DFT results

[HSE06] B2NP (space group P-4m2), pressure: 2 GPa: theoretical smallest direct gap = 2.221 eV